First-principles data

formula	case	functional	remark	result
polar orthorhombic (Pca21) ZrO2 with Ge on 6.25% of the cation sites	clamped to the polar phase's (001) plane at +2% biaxial strain, in its own lowest orientation, one quasi-random Zr30Ge2O64 cell	r²SCAN+rVV10	-	Q_Bader(Ge), mean 2.52 e; Q_Bader(Zr), mean 2.69 e; Q_Bader(O), mean -1.34 e
Hf0.5Zr0.5O2 in the polar orthorhombic Pca2_1 structure doped with Ge at 6.25% of cation sites and containing uncompensated O vacancies at 3.12% of O sites	fully relaxed, single Hf15Zr15Ge2O62 SQS	r²SCAN+rVV10	-	Q_Bader(Ge), mean 1.34 e; Q_Bader(Hf), mean 2.72 e; Q_Bader(Zr), mean 2.68 e; Q_Bader(O), mean -1.35 e
P21/c Hf0.5Zr0.5O2 with 6.25% of the cations replaced by Ge	polar-phase (111) in-plane lattice, ε_∥ = -2%, this phase in its lowest-energy epitaxial orientation, single quasirandom Hf15Zr15Ge2O64 supercell	r²SCAN+rVV10	the monoclinic phase is strongly distorted	Q_Bader(Ge), mean 2.53 e; Q_Bader(Hf), mean 2.73 e; Q_Bader(Zr), mean 2.69 e; Q_Bader(O), mean -1.35 e